Calculations on Ru substituting for Co at the coincidence interface of Si-terminated CoSi2(111) with Ru(0001) (one solute atom per 0.86 nm², matched at 7:13 surface cells, rotated by 5.2°, Ru strained by 2% and 2%) with r²SCAN (remark: not checked against measurements; an idealized interface, with no sites tried inside the Ru; the conductor would break within itself first) yield a free-surface segregation energy from a substitutional site in bulk CoSi2 (negative if bound) (solute on the CoSi2 fracture surface) of -0.52 eV.